Calculated properties

When Li2CdSiS2Te2 (Fmm2) is calculated with r2SCAN+D3(BJ), the ΔE$_f$ is -0.87 eV/atom. We ran DFT-LDA on ZrRu4Ga3 (P4/mmm) and found that its ΔE$_f$ is -0.46 eV/atom. When tetragonal AuRbSe$_2$ (P4/mbm, #127) is calculated with r2SCAN+rVV10 (remark: doubtful: it includes the strain energy of another functional's geometry), the ΔE$_f$ is -0.70 eV/atom. We ran MACE-MPA-0 (machine-learned potential) on corundum-type Ti2O3 (R-3c) and found that its ΔE$_f$ is -3.03 eV/atom. When it is measured, the formation enthalpy is -3.15 eV/atom (α, 298 K). We ran HSE06 hybrid DFT on tetragonal BiGa$_2$Nb$_4$Rh$_4$Sb (I$\bar{4}$, #82) and found that its ΔE$_f$ is -0.65 eV/atom. When rhombohedral AuIO$_2$Sr$_2$ (R$\bar{3}$m, #166) is calculated with vdW-DF2, the ΔE$_f$ is -2.28 eV/atom. When orthorhombic GaTi$_2$Zn$_3$ (Pmm2, #25) is calculated with DFT (PBEsol), the ΔE$_f$ is -0.30 eV/atom. We ran optB88-vdW on orthorhombic CaCs$_2$STe (Ima2, #46) and found that its ΔE$_f$ is -1.52 eV/atom. We ran optB88-vdW on CsRbCdZrO4 (I-4) and found that its ΔE$_f$ is -2.30 eV/atom. When monoclinic I$_5$In$_2$K$_3$ (C2/m, #12) is calculated with N12, the ΔE$_f$ is -1.00 eV/atom. We ran AM05 on orthorhombic N$_3$WZr$_2$ (Immm, #71) (remark: doubtful: it includes the strain energy of another functional's geometry) and found that its ΔE$_f$ is -1.21 eV/atom. When monoclinic Li$_2$NaO$_6$V$_3$ (Cm, #8) is calculated with r2SCAN+rVV10, the ΔE$_f$ is -2.52 eV/atom. We ran DFT (PBEsol) on orthorhombic Mo$_3$V$_6$W$_2$Zn (Immm, #71) and found that its ΔE$_f$ is -0.07 eV/atom. When orthorhombic CoMoPt$_2$ (Cmcm, #63) is calculated with HSE06 hybrid DFT (remark: doubtful), the ΔE$_f$ is -0.31 eV/atom. When BeCu2GeS4 (I-42m) is calculated with PET-OMAD-S (machine-learned potential), the ΔE$_f$ is -0.54 eV/atom. We ran r2SCAN-L on Ni2AuSn (Cmcm) (remark: doubtful: it includes the strain energy of another functional's geometry) and found that its ΔE$_f$ is -0.05 eV/atom. When orthorhombic GaScTe$_3$ (Cmc2$_1$, #36) is calculated with optB88-vdW (remark: doubtful: it includes the strain energy of another functional's geometry), the ΔE$_f$ is -0.81 eV/atom. When rhombohedral GeSbTe$_3$ (R$\bar{3}$, #148) is calculated with optB88-vdW, the ΔE$_f$ is -0.09 eV/atom. When cubic Li$_7$P (Fm$\bar{3}$m, #225) is calculated with PET-MAD-S 1.6 (machine-learned potential), the ΔE$_f$ is -0.13 eV/atom. We ran r2SCAN meta-GGA on monoclinic Bi$_2$O$_2$Se$_3$Sr$_2$ (C2/m, #12) and found that its ΔE$_f$ is -1.69 eV/atom. When triclinic AlInS$_3$Se$_3$Zn$_3$ (P1, #1) is calculated with r2SCAN meta-GGA, the ΔE$_f$ is -0.92 eV/atom. When hexagonal BCK (P6$_3$/mmc, #194) is calculated with HSE06 hybrid DFT, the ΔE$_f$ is 0.25 eV/atom. When rhombohedral ordered Ga$_{0.6}$Al$_{0.4}$P$_{0.4}$As$_{0.6}$ (R3m, #160) is calculated with HSE06 hybrid DFT (remark: doubtful: it includes the strain energy of another functional's geometry), the ΔE$_f$ is -0.56 eV/atom. We ran r2SCAN meta-GGA on tetragonal InNi$_5$P (P4/mmm, #123) and found that its ΔE$_f$ is -0.33 eV/atom. We ran r2SCAN meta-GGA on orthorhombic ordered Ba$_2$In$_{2.5}$Ga$_{0.5}$Si (Imm2, #44) and found that its ΔE$_f$ is -0.51 eV/atom. When BaInSiH (P3m1) is calculated with PET-OMAD-S (machine-learned potential), the ΔE$_f$ is -0.39 eV/atom. We ran DFT (PBEsol) on cubic PbPo (F$\bar{4}$3m, #216) and found that its ΔE$_f$ is 0.03 eV/atom. When cubic AuSbSn (F$\bar{4}$3m, #216) is calculated with RPA@r2SCAN, the ΔE$_f$ is 0.05 eV/atom. We ran r2SCAN meta-GGA on orthorhombic InN$_4$Sc$_2$Y (Cmmm, #65) and found that its ΔE$_f$ is -1.54 eV/atom. We ran PET-OMat-S (machine-learned potential) on orthorhombic Al$_3$Ru$_2$Ti (Amm2, #38) and found that its ΔE$_f$ is -0.60 eV/atom. We ran rSCAN on rhombohedral Br$_6$K$_2$PTl (R$\bar{3}$, #148) (remark: doubtful: it includes the strain energy of another functional's geometry) and found that its ΔE$_f$ is -1.17 eV/atom. We ran DFT (PBEsol) on Ag2Pb2Se3 (C2/m) and found that its ΔE$_f$ is -0.27 eV/atom.